DFT (PBE) predicts that Se4 Ti1 Zr1 (space group Cmmm, #65) has a density of states N(E) averaged over approximately EF ± 0.4 eV of 0.254 states/eV per atom. DFT-LDA gives neutral interstitial tellurium (Te_i) in La1 Sb1 Te1 (space group P4/nmm, #129) (24-atom cell, chemical potentials of the pure elements) (remark: doubtful: it includes the strain energy of another functional's geometry) a defect formation energy of 3.16 eV. DFT (PBE) gives the (100) surface of MgSiO3 (space group C2/m) (20.7 Å film) an EA of 3.16 eV. DFT (PBE) gives the (11-20) surface of Cd3 Se2 Te2 Zn1 (space group P3m1, #156) (slab thickness = 6.7 Å) an EA of 3.87 eV. r²SCAN+SOC gives the (100) surface of Al4 Cu1 Ru1 (space group P4/nmm, #129) (slab thickness = 8.3 Å) (remark: doubtful: it includes the strain energy of another functional's geometry) a γ_surf of 1.35 J m⁻². DFT (PBE) predicts that a sheet of BeSiCS has an a-axis lattice constant of 3.237 angstrom, an average nearest-neighbor distance of 1.900 angstrom, an out-of-plane distance between the outermost atoms of 3.152 angstrom and an average nearest-neighbor distance around Be (CN = 3) of 1.874 angstrom. DFT (r2SCAN) gives O6 Sn1 Ti2 (space group C222, #21) an electron band mass of 1.40 m_e. HSEsol gives Cu1 Ga1 In1 O4 (space group R3m, #160) a largest local magnetic moment (spin contribution) of 0.775 μB.